formula; space group; system; theory; remark; result; expt.
Cd3Na2Se4; #215; -; PBEsol; -; E_form -0.67 eV per atom; -
quartz-type GeO2; -; -; GW (G0W0 from PBE); -; calculated smallest valence-to-conduction band gap at the same k-point 6.025 eV; band gap 6.6 eV (hexagonal, quartz type)
Ga5SbSe4Te5; Cm; -; revPBE; -; calculated band gap 0.00 eV; -
Ga5PAs4; I-4; +0.75% biaxial strain in the (001) plane; GFN1-xTB (tight binding); -; mean atomic volume 23.9 Å³/atom; -
SbNbO4; Cmmm; at 8 GPa; PBEsol; -; "longest Nb bond length in the first coordination shell 2.029 Å; volume strain εV -4.662 %"; -
Al7Ir3MoW; #149; -; RPBE; doubtful: it includes the strain energy of another functional's geometry; E_form -0.32 eV per atom; -
MnFePt6; P4/mmm; on the lattice of MnFeNi6; BLYP; -; calculated band gap 0.00 eV; -
HfW2S3Se3; -; sheet, +1% biaxial strain in its plane; PBEsol; -; "E_strain 2.763 meV atom⁻¹; average in-plane stress (tensile positive) 1.368 N/m"; -
Cu2Se; #224; -; PBE; -; me* 0.34 m₀; -
Ge2Ru2Th; #139; -; r2SCAN; -; mean atomic volume 18.2 Å³/atom; -
HfSiC2; P63mc; +0.5% biaxial strain in the (0001) plane; HSE06@PBE; -; calculated band gap 1.89 eV; -
N8Si3Zr3; #146; -; PBEsol; -; K0 159 GPa; -
B1 ClLi; -; -; HSE06@PBE; -; calculated band gap 7.76 eV; band gap 9.4 eV (NaCl structure)
BiHf2KO6; #25; P = 10 GPa; PBEsol; -; calculated band gap 3.51 eV; -
Ba2Cu3O8Y; #123; -; PBE; -; density of states within about 0.4 eV of the Fermi energy 0.501 states/eV per atom; -
Mg2O3Zn; #71; +3% biaxial strain parallel to (001); PBEsol; -; "minimum optical phonon frequency ω_min at the Γ point (imaginary modes negative) 154.5 1/cm; ⟨ε∞⟩ 3.890; isotropically averaged refractive index n(λ → ∞) 1.972"; -
ordered Sc0.6In0.4N; #166; -1.2% uniaxial deformation along [0001]; PBEsol; -; "lattice parameter a 3.242 Å; unit-cell edge length c 38.44 Å; ρ 6.187 g/cm^3; mean nearest-neighbour distance 2.250 Å; distance from indium to the closest atom in its first coordination shell 2.308 Å; longest In bond length in the first coordination shell 2.309 Å"; -
Gd2RuMnO6; Fm-3m; -; PBE+U; -; largest atomic spin magnetic moment 6.854 μB; -
RbCuAlN2; P-4m2; +1% biaxial strain in the (001) plane; MACE-MPA-0 (machine-learned potential); -; mean atomic volume 17.2 Å³/atom; -
AsO5V; #2; +3% biaxial strain parallel to (001), zero out-of-plane strain; r²SCANh; -; calculated smallest valence-to-conduction band gap at the same k-point 2.296 eV; -
C5Ta3W2; #71; -0.5% biaxial strain parallel to (001); r2SCAN; -; calculated band gap 0.00 eV; -
InAlGa2O6; R3; +1% uniaxial strain along [1-100]; PBE; -; me* 0.23 m₀; -
BiCdSbSn; #160; -0.75% biaxial strain parallel to (0001); PBEsol; -; "density of states within about 0.2 eV of the Fermi energy 0.183 states/eV per atom; E_strain 1.186 meV atom⁻¹; mean in-plane stress (negative in compression) -0.638 GPa"; -
CN2Nb2V; #71; -; PBEsol; doubtful; mean atomic volume 10.2 Å³/atom; -
N4PbSi2; #122; -; LDA; doubtful; harmonic mean of the directional hole effective masses 2.221 m₀; -
ordered Cs0.75Rb1.25O; #8; Cm chemical order, 42% hetero-pairs; PBEsol; -; mean atomic volume 32.4 Å³/atom; -
ordered Ge1.5Si1.5N4; #174; -; PBE; -; "lattice parameter a 7.915 Å; unit-cell edge length c 3.026 Å; ρ 4.189 g/cm^3; mean nearest-neighbour distance 1.781 Å"; -
Ba2Cl2N2Si; #12; P = 2 GPa; PBE; -; K0 40 GPa; -
CdIn2Se2Te2; #5; +1.5% uniaxial deformation along [100]; PBEsol+D3(BJ); -; mean atomic volume 30.3 Å³/atom; -
CuO2Ti; #166; -; WC; -; "transverse sound velocity vt of the polycrystalline aggregate 2.982 km/s; elastic-constant Debye temperature TD 450.4 K"; -
Zr3HfO8; Pmm2; -1.5% uniaxial strain along [100]; SevenNet-l3i5 (machine-learned potential); -; mean atomic volume 11.6 Å³/atom; -
Al2As3Ga; #156; -; PBEsol; -; me* 0.08 m₀; -